Calculated properties

crystal	symmetry	case	theory	remark	result
Sc3AlN4	I4/mmm	-0.5% biaxial strain in the (001) plane	LAK	doubtful	me* 0.30 m0
trigonal YInScN3	P3m1, no. 156	-	GGA-PBEsol	-	G_Hill 105.1 GPa; Young's modulus (Voigt–Reuss–Hill average) 265.2 GPa; C11 353.7 GPa; C12 112.4 GPa; C13 97.67 GPa